## ThSiH2 in No. 156
r²SCAN results
ρ: 7.32 g/cm^3
energy relative to the most stable decomposition products: 238 meV/atom
cohesive energy of the solid: 4.16 eV per atom
DOS(E_F): 0.18 per eV per atom

## ruarsite (RuAsS) in No. 14
r2SCAN+rVV10 results
atomic volume: 16.1 Å^3/atom

## Zr2Nb2Zn in I4/mmm
PBEsol results
shear modulus μ: 38 GPa
modulus of elasticity: 104 GPa

## CoIr2Se4 in Fd-3m
r²SCAN results
shear modulus μ: 45 GPa
modulus of elasticity: 117 GPa

## MoAs2Te2 in No. 156
HSE06 results
hole Fermi surface complexity factor (HSE06): 1.0
smallest principal hole effective mass (HSE06): 1.23 mₑ
HSE06-calculated hole mass m_h along the highest-mass direction: 3.45 mₑ
HSE06 minimum direct VB1–VB2 splitting near the VBM: 0.76 eV
assured hole complexity factor calculated with the HSE06 hybrid functional: 1.0
assured hole density-of-states effective mass (HSE06): 1.53 mₑ

## Ba2SrWO6 in No. 14
HSE06 results
E_form: -2.78 eV per atom

## Mg2NiGa in No. 216, (311) facet, no spin
r²SCAN results
remark: perhaps lowered by a distortion
surface formation energy: 0.71 J/m2

## AgNi2TeO6 in No. 1
Boltzmann equation in the hybrid HSE06 results
remark: without scattering by spins, k-mesh untested
lattice thermal conductivity anisotropy ratio κ_max/κ_min at 300 K (BTE, HSE06): 1.70
κ_L along the lowest-κ direction at 300 K (HSE06, BTE): 4.10 W m-1 K-1
average κ_L at 300 K (HSE06, BTE): 5.68 W m-1 K-1

## ZrTiN2 in No. 166
isotropic Eliashberg theory in r2SCAN results
r2SCAN superconducting transition temperature from isotropic Eliashberg theory: 12.6 K

## NaLi11Ag6BiSb5 in No. 115
r²SCAN results
E_form: -0.48 eV per atom

## Lu2O3 in No. 60
G0W0 with the Bethe-Salpeter equation (from r2SCAN) results
lowest zero-momentum exciton energy E_X (G0W0/BSE): 6.13 eV
calculated exciton binding energy included in the optical gap: 0.34 eV

## CdBi2O in No. 53, wavelength: 633, thickness: 10
r²SCAN results
CIE b*: -1
C* (CIE L*C*h): 1
solar absorptance α_s (flat surface): 27 %
daylight transmittance at a film thickness of 10 nm: 19 %
spectral width of the hyperbolic region: 0.00 eV
reflectivity difference ΔR between polarisations at λ = 633 nm: 10 points

## Cs2(NO3)(N3) in P21
r2SCAN+rVV10 results
net magnetic moment μ: 0.00 μB per atom

## CaZn2In2 in No. 139
r²SCAN results
B_0: 56 GPa

## ScO in No. 194
phonons alone in r2SCAN, at 300 K results
electron mean free path λ at 300 K (r2SCAN): 5.7 nm

## In3GaO6 in R3, temperature: 300, carriers: electrons, doping: 19
r²SCAN results
n-type power factor anisotropy at 300 K (AMSET, best-axis peak over worst-axis value at the same doping): 1.0
ZT at optimal n-type doping (T = 300 K, assumed κ_L): 0.10
electron deformation potential: 6.8 eV
AMSET input high-frequency relative permittivity: 4.4
static permittivity entered in the AMSET transport calculation: 13.1
effective polar optical phonon energy ħω_po: 69 meV

## Rb4KTlCd2Ga2Se8 in No. 1
HSE06 results
atomic volume: 33.0 Å^3/atom

## LuCuZn2Te4 in No. 160
r2SCAN+rVV10 results
atomic volume: 27.5 Å^3/atom

## Zr3W3Sb4Te10 in No. 160, (10-10) facet
r2SCAN+rVV10 results
remark: may be polar
surface formation energy: 0.92 J/m2

## Ca5(BO3)3F in No. 8
HSE06 results
calculated electronic band gap: 6.04 eV

## Zn3V2O8 in Cmce, temperature: 300
r²SCAN results
lattice contribution to the thermal conductivity at 300 K, maximized over direction (Boltzmann equation, r2SCAN functional): 4.01 W m-1 K-1
κ_L (avg., isotopically pure, 300 K, r2SCAN-BTE): 3.42 W m-1 K-1
four-phonon (4ph) share of scattering among the phonons responsible for heat transport at 300 K from the Peierls–Boltzmann equation in r2SCAN: 8.5 %
phonon mean free path at which the normalized cumulative κ_L reaches 0.5 (BTE with r2SCAN, T = 300 K): 30.4 nm
a-axis lattice thermal conductivity at 300 K (r2SCAN, phonon BTE): 3.06 W m-1 K-1
lattice contribution to the thermal conductivity along b at 300 K (Boltzmann transport, r2SCAN meta-GGA): 3.14 W m-1 K-1

## Sc2Si2O7 in No. 96, (101) facet
r2SCAN+rVV10 results
ionization potential: 7.35 eV

## MgIn2S4 in No. 166
r2SCAN+rVV10 results
net magnetic moment μ: 0.00 μB per atom

## Sc12C5S7 in No. 12, (13-3) facet
r²SCAN results
workfunction: 3.19 eV